| crystal | space group | system | functional | computed lowest direct bandgap [eV] | observed |
|---|---|---|---|---|---|
| (010) ordered In₀.₅Ga₀.₅P surface | Pmc2₁, #26 | 13.9 Å slab | GW (G₀W₀@r²SCAN) | 2.231 | bulk In0.5Ga0.5P (alloy, F-43m): band gap 1.9 eV (298 K, direct, random alloy (disordered Ga/In)) |
| (010) ScBiO₃ surface | P2₁/c, #14 | 11.1 Å slab | HSE06 | 3.272 | - |